crystal; case; functional; remark; principal ⁹¹Zr hyperfine value (smallest in size) [MHz]; principal ⁹¹Zr hyperfine value (middle in size) [MHz]; principal ⁹¹Zr hyperfine value (largest in size) [MHz]
baddeleyite (ZrO2); (Y(Zr)–H(i)) defect complex, charge +1, spin 1/2, about C1 symmetry, nucleus: Zr with 7 O at 2.06 to 2.31 Å, 2.13 Å from the atom with the most spin; HSE06; "a lower, rearranged state exists; the isotropic part is numerically unsure by about 3 MHz; the isotropic part lacks core polarization"; 7.18; 7.74; 8.57